First-principles data

| Compound | System | Functional | Remark | Result |
|---|---|---|---|---|
| amorphous SiO2 with 4.1 OH per nm² | band of the bend of OH bonded to Si (mixed with the Si-O stretch of OH bonded to Si; the 3rd highest in wavenumber of 3 such; 2 modes per cell) at the reacting site before the step O-H* + SiH3(NiPr2) → O-SiH3* + HNiPr2, 1.5 nm² cell | r²SCAN+rVV10 | such values missed their lab check in r2SCAN+rVV10; one small patch, and a learned potential made the glass; less sure, as it couples to atoms that were held | ω_harm (lowest mode of the band) 847 cm-1; position of the band's highest-lying mode in the harmonic approximation 875 cm-1; ν̃_harm (E ⊥ surface) 854 cm-1; harmonic frequency for in-plane polarization 861 cm-1 |
| NH₂/H-terminated Si(100)-(2×1) (one of each per dimer, all NH₂ on the same side of the dimer row) | band of the Mo-Cl stretch of Cl bonded to Mo (mixed with the wag of NH2 bonded to Si; 2 modes per cell) at the reacting site after the step N-H* + MoO2Cl2 → N-MoO2Cl* + HCl, lateral cell size 1.2 nm² | r²SCAN+rVV10 | the product may have lower forms | ω_harm (lowest mode of the band) 415 cm-1; position of the band's highest-lying mode in the harmonic approximation 432 cm-1; ν̃_harm (E ⊥ surface) 426 cm-1; harmonic frequency for in-plane polarization 420 cm-1 |
| Ge(100)-(2×1)-H phase with all dimers doubly occupied as H–Ge–Ge–H | band of the rock of CH3 bonded to N (the 3rd highest in wavenumber of 3 such; 6 modes per cell) at the reacting site after the step Ge-H* + Hf(NMe2)4 → Ge-Hf(NMe2)3* + HNMe2, lateral cell size 1.3 nm² | r²SCAN+rVV10 | the product may have lower forms | ω_harm (lowest mode of the band) 1078 cm-1; position of the band's highest-lying mode in the harmonic approximation 1098 cm-1 |
| β-Si3N4(0001) with 6.0 F and 6.0 NH per nm² | band of the N-H stretch of NH bonded to two Si (9 modes per cell), 1.5 nm² cell | r²SCAN+rVV10 | such values missed their lab check in r2SCAN+rVV10 | ω_harm (lowest mode of the band) 3531 cm-1; position of the band's highest-lying mode in the harmonic approximation 3535 cm-1 |